First-principles data

We ran r2SCAN+rVV10 on P63/mmc Lu(0001) on P63mc AlN(0001)A and found that its d_min (film–substrate) is 2.19 Å.
We ran r2SCAN+rVV10 on Fm-3m Ag(111) on Fm-3m Rb2Te(111) and found that its d_min (film–substrate) is 2.96 Å and its interfacial dipole is 2.99 eV.